DFT results

[HSE06-D3(BJ) on r²SCAN+rVV10 geometries] bilayer of α-In2Se3-type Al2Se3 (fourfold side down) in AbBcA CaAbC stacking, sites labeled bottom to top, uppercase for anions and lowercase for cations (remark: not checked against measurements; sensitive to the layer spacing, which this method didn't relax): energy relative to AbBcA BcCaB stacking = 6.92 meV per unit cell